DFT-PBEsol run on Y2Fe2Ga [P2/m] finished: N(E) within ~0.4 eV of EF = 0.981 states/eV per atom, GH = 40.61 GPa, Young's modulus (Voigt–Reuss–Hill average) = 106.1 GPa, VRH Poisson's ratio = 0.306, aggregate compressional wave velocity VP = 4.766 km s⁻¹, transverse wave speed cT in a polycrystalline solid = 2.520 km s⁻¹
DFT-r2SCAN run on AlGa7C6 [Pm] finished: lowest photon energy hν with α ≥ 10 μm⁻¹ = 2.743 eV, reflectance R at λ = 589 nm = 31.30 %, RI at 589 nm = 3.535, optical extinction coefficient at a wavelength of 589 nm = 0.127, RI at 193 nm = 2.571, optical extinction coefficient at a wavelength of 193 nm = 2.144
rev-vdW-DF2 run on HfTiS2Se2 [Pm] finished: computed energy band gap = 0.00 eV
r²SCAN+rVV10 run on MoP2 (molybdenum diphosphide) [Cmc2_1], (100) facet, d_slab = 6.2 Å finished: N(E) within ~0.2 eV of EF = 0.720 states/eV per atom
DFT-HSE06 run on MoRhCo2 [P3m1] finished: N(E) within ~0.2 eV of EF = 0.456 states/eV per atom, electron spin polarization in an energy window around EF = -3.08 %, maximum site-projected spin moment = 2.268 μ_B
DFT-HSE06 run on Mg7In [Fm-3m], Ga at the In position, 1 of 8 replaced finished: energy of substitution = 0.14 eV
DFT-HSE06 run on MnCoGe [Pnma] finished: magnetic moment per atom = 1.43 Bohr magnetons per atom [lab value: saturation moment per atom = 1.38 μB (TiNiSi type)]
r²SCAN+rVV10 run on SrPdSi [P2_13], (001) facet, d_slab = 6.5 Å (remark: doubtful: it includes the strain energy of another functional's geometry) finished: γ_surf = 1.24 J m⁻²
DFT-HSE06 run on BaCaZnTe3 [Cmcm], neutral Te-site vacancy (5-fold site), 36-atom supercell, elemental reference states finished: formation energy E_f = 2.75 eV
GAM run on Hg3Zn3S2Se4 [P3m1] finished: computed gap between the highest occupied and lowest unoccupied levels = 0.000 eV
DFT-r2SCAN run on Hf3Ir2RhAl3 [P-62m], (10-10) facet, d_slab = 6.2 Å finished: N(E) within ~0.2 eV of EF = 0.784 states/eV per atom
DFT-PBEsol run on ScRu2Ga2 [P4/mbm] (remark: doubtful: the cell is unstable against strain in DFT) finished: elastic constant C11 = 188.8 GPa, elastic constant C12 = 238.5 GPa, elastic constant C13 = 105.9 GPa, elastic constant C33 = 331.6 GPa, elastic constant C44 = 91.09 GPa
DFT-HSE06 run on LaMoO4 [C2/c], (010) facet, d_slab = 5.7 Å finished: E_vac − E_CBM = 2.48 eV
SCAN+rVV10 run on SrPtWO6 [P312], (11-20) facet, d_slab = 10.5 Å (remark: doubtful: a missing or small moment may come from starting with too little spin, or none) finished: computed energy band gap = 0.39 eV
DFT-PBEsol run on zircon-type gadolinium vanadate, Sr at the Gd position, 1 of 6 replaced finished: lattice parameter a = 7.229 Å, length of lattice vector c = 6.334 Å, mean dopant-site bond length (CN = 8) = 2.491 Å, volume change per atom = 1.847 %
rigid-ion Morse (force field) run on Sn2GeSiO8 [Imm2], (010) facet, d_slab = 9.7 Å finished: γ_surf = 1.68 J m⁻²
rVV10 run on PbZnTe2 [P3m1] finished: minimum optical phonon frequency ω_min at the Γ point (imaginary modes negative) = 16.38 cm⁻¹
DFT-PBEsol run on Y8C4Bi [C2/m], neutral Y-site vacancy (site 2 of 4), 26-site supercell finished: N(E) within ~0.4 eV of EF = 0.668 states/eV per atom
HSE12s run on LaIrSn3 [I4mm], (100) facet, d_slab = 9.5 Å (remark: doubtful) finished: N(E) within ~0.2 eV of EF = 0.402 states/eV per atom
optB86b-vdW run on FrPbSb [C2/m], (110) facet, d_slab = 8.6 Å finished: E_vac − E_CBM = 3.22 eV
MACE-MPA-0 (machine-learned potential) run on Zr4GaC2P [P-6m2], Sn at the Ga position, 1 of 4 replaced finished: energy of substitution = -0.20 eV
WC run on LiCu2TaSe2S2 [P2] finished: LiCu2TaSe4–LiCu2TaS4 mixing energy (P-42m endmembers as reference) = -4.020 meV atom⁻¹
DFT-r2SCAN run on In3Al3N2As4 [P3m1], neutral Al-site vacancy (site 1 of 3), 36-atom supercell, elemental reference states finished: formation energy E_f = 3.86 eV
DFT-PBEsol run on Ba3Mo2O9 [R-3c] finished: atomic volume = 14.4 Å³/atom